DFT results

tantalum trialuminide (#65), hafnium dopant on a tantalum site, site fraction 1/9
functional: r2SCAN
a: 5.467 Å
length of lattice vector b: 8.347 Å
c-axis lattice parameter: 2.856 Å
average distance from the dopant site to its 12 nearest neighbors: 2.880 Å
change in average atomic volume: 0.850 %

S2Se2SnZr (#6), neutral vacancy on the selenium sublattice (next to 2 Sn and 1 Zr), calculated in a cell of 24 atoms
functional: LDA
electronic density of states near the Fermi level (within about 0.4 eV): 0.182 states/eV per atom